Simulation summary

Q: What does optB86b-vdW on r²SCAN geometries give for an In_Nb center in hexagonal NbSi2 (P6222) (chemical-potential range limited by precipitation of the pure elements or by vacancies forming spontaneously, without other compounds as competing phases) (remark: not checked against measurements)?
A: The dissolution energy of In from bulk In (Nb-rich) is 4.57 eV and the dissolution energy of In from bulk In (Si-rich) is 2.98 eV.

Task: estimate the r²SCAN on r²SCAN+rVV10 geometries result for the reaction Sn-O + HCl → Sn-Cl + H-O of one molecule with one Sn-O bond in SnO2 in non-crystalline form (one scissile bond of 2.05 Å selected for a low-lying transition state, with 5 O around the target Sn and 3 Sn around the leaving O, whose other bonds are at 106° and 126° to it) (remark: the same calculation in r2SCAN+rVV10 missed its lab check on reaction energies; a learned potential made the glass; other bonds change too; the search is unsure in glasses with a metal; the molecule falls apart with no barrier; the attacked bond doesn't fully break).
Answer: ΔrE relative to the infinitely separated molecule and glass, negative if exoergic 0.66 eV